First-principles data

Q: What does ωB97M-V//ωB97X-D3(BJ) give for the Ir(CO) + F⁺ + 2e⁻ channel in the electron ionization of gas-phase IrF(CO) (remark: not checked against measurements)?
A: The thermochemical threshold energy at 0 K is 21.67 eV.